First-principles data

Compound; Case; Functional; Remark; Result
amorphous phase of ZrO₂; reaction Zr-O + HBr → Zr-Br + H-O of one molecule with one Zr-O bond, product, from one representative scissile bond (2.18 Å) with the attacked Zr centre bound to 7 O and the leaving-group O bound to 3 Zr at 102° and 103° to the scissile bond; r2SCAN+rVV10; "a learned potential made the glass; other bonds change too; the attacked bond doesn't fully break"; "q_Bader(attacked Zr) 2.64 e; Bader charge on the leaving O atom -1.34 e; q_Bader(Br of the molecule) -0.67 e; Bader charge q(H) of the transferred atom 0.64 e"
amorphous phase of Zr₂Al₂O₇; reaction Zr-O + H2 → Zr-H + H-O of one molecule with one Zr-O bond, at one 2.12 Å bond picked for a low transition state, with the attacked Zr bonded to 6 O, and the leaving O to 2 Al and 1 Zr at angles of 108° and 130° to the bond, with the molecule beside it, before it reacts; r2SCAN+rVV10; a learned potential made the glass; "q_Bader(attacked Zr) 2.66 e; Bader charge on the leaving O atom -1.56 e; Bader charge of the molecule's attacking hydrogen 0.00 e; Bader charge q(H) of the transferred atom -0.03 e"